First-principles data

Within DD-RSH-CAM, nitrogen-site carbon (C_N) in Al3N4Y [Cm] (ordered alloy, 2a site coordinated by 2 Al and 2 Y at an average distance of 1.99 Å) (remark: this charge state isn't settled) is found to have a distance from the C atom to its nearest neighbour, Al (charge 0) of 1.94 Å, a displacement of the C atom from the lattice site (charge 0) of 0.04 Å, a distance from the C atom to its nearest neighbour, Al (charge -1) of 1.89 Å and a displacement of the C atom from the lattice site (charge -1) of 0.11 Å.

Fluorine-site carbon (C_F) in rhombohedral aluminum fluoride was studied in DFT-HSE06, where its distance from the C atom to its nearest neighbour, Al (charge -3) equals 1.96 Å and its displacement of the C atom from the lattice site (charge -3) equals 1.01 Å.

Within DD-RSH-CAM, nitrogen-site carbon (C_N) in ordered In0.125Al0.875N [Cm] (alloy with ordered site occupancy, 2a crystallographic site with 4 adjacent aluminum atoms, 1.92 Å away on average) (remark: this charge state isn't settled) is found to have a distance from the C atom to its nearest neighbour, Al (charge 0) of 1.98 Å, a displacement of the C atom from the lattice site (charge 0) of 0.08 Å, a distance from the C atom to its nearest neighbour, Al (charge -1) of 1.93 Å and a displacement of the C atom from the lattice site (charge -1) of 0.04 Å.